{"compound": "hydroxyl-terminated monoclinic HfO2(001) with 7.6 bridging OH/nm², loaded with 1.9 HCl/nm²", "system": "reaction HCl(g) → HCl(surface, split or whole), cell area 1.05 nm²", "method": "RPBE//r2SCAN+rVV10", "remark": "not checked against measurements", "average reaction energy from zero to this coverage [eV]": -0.78, "average reaction energy from 0.9 per nm² to this coverage [eV]": -0.77}
{"compound": "diamond cubic elemental silicon", "system": "osmium interstitial defect, charge -1, spin 1/2, about D2d symmetry, nucleus: Si with 4 Si at 2.35 to 2.36 Å, 5.95 Å from the atom with the most spin, mean of 4 alike", "method": "DD-PBE0 on HSE06 geometries", "remark": "the isotropic part lacks core polarization", "A_iso(²⁹Si) [MHz]": 2.27, "A_dip(²⁹Si) (A∥ = A_iso + 2A_dip) [MHz]": -0.14}
{"compound": "reaction LuOCl(g) + e⁻ → LuCl(g) + O⁻(g)", "method": "CCSD(T)//ωB97X-D3(BJ)", "remark": "not checked against measurements", "thermochemical reaction threshold ΔE(0 K) [eV]": 4.05}
{"compound": "gaseous WCl5(OH2)⁻", "system": "triplet, anion of: aquapentachlorotungsten", "method": "PBE0-D3(BJ)//ωB97X-D3(BJ)", "remark": "the singlet is spin-contaminated, so the true gap is probably about twice this", "electronic energy of the singlet state with respect to the triplet state [eV]": 0.33}